1. In$_{15}$VP$_{16}$ in I-43m, cubic: r²SCAN+rVV10 (remark: the magnetic order is undecided) net moment 0.06 μB per atom
2. Sr39NdCu15HgO64 in P1: r²SCAN+U (remark: 4f moments left out) net moment 0.00 μB per atom
3. HgTi$_{4}$Hf$_{2}$C$_{4}$Cl$_{3}$ in P-3m1, trigonal: PBEsol net moment 0.00 μB per atom
4. NiCoTi$_{2}$Sb$_{2}$ in P-4m2, tetragonal: r2SCAN net moment 0.00 μB per atom
5. LiSbS$_{2}$ in C2/m, monoclinic: r²SCAN+D4 net moment 0.00 μB per atom
6. In$_{2}$Si$_{2}$O$_{5}$ in Ibam, orthorhombic: r2SCAN net moment 0.00 μB per atom
7. TaSe$_{2}$Br$_{2}$ in C2/m, monoclinic: r²SCAN+D4 net moment 0.00 μB per atom
8. InSbSe$_{3}$ in P321, trigonal: vdW-DF-cx net moment 0.00 μB per atom